Simulation summary

[PBEsol] c-boron nitride, S incorporated on the N sublattice (S(N)), in the q = +1 charge state: distance between S and its 4 nearest B neighbours = 1.78 Å, harmonic sulfur–boron stretch constant for the 4 closest boron atoms = 17.6 eV/Å²